DFT results

Crystal, Space group, System, Theory, Result, experimental value
rhombohedral InGa2AlS6 (indium gallium aluminum sulfide), R3, -, PET-MAD-S 1.6 (machine-learned potential), volume 18.9 Å³ per atom, -
ZrSnS4 (zirconium tin sulfide), -, "sheet, uniaxial ΔL/L0 = -1% along the in-plane direction orthogonal to a shortest lattice vector", MACE-MPA-0 (machine-learned potential), "energy relative to the unstrained cell 0.801 meV/atom; uniaxial stress, positive in tension -0.649 N/m", -
trigonal Ge3SSe2, P-3m1, -, MACE-MPA-0 (machine-learned potential), shear modulus (Hill average) 32.81 GPa; Young's modulus (Hill average) 84.07 GPa; elastic constant C11 106.0 GPa; elastic constant C12 34.75 GPa; elastic constant C13 51.64 GPa; elastic constant C33 88.27 GPa, -
Ti2TaNbN4, P2/m, at 8 GPa, PET-OMAD-S (machine-learned potential), volume 9.6 Å³ per atom, -
tetragonal CoNi2RhAl4 intermetallic, P4/mmm, -, PET-OMat-S (machine-learned potential), volume 12.4 Å³ per atom, -
rhombohedral InGaO3 (indium gallium oxide), R3c, shear strain of +1.8% between the [1-100] and [11-20] directions, DFT-PBEsol, energy relative to the unstrained cell 0.930 meV/atom; shear stress 1.496 GPa, -
A15 Nb3Pb, -, -, DFT (LDA), computed band gap 0.00 eV, "band gap 0 eV (A15, a metal, no gap)"
Li2VNbO6, R-3, -, DFT-PBE, density 4.175 g/cm³; mean distance to the nearest neighbour 1.922 Å; lattice constant a 5.138 Å; lattice constant c 13.24 Å; mean distance from the V site to its 6 nearest neighbours 1.885 Å, -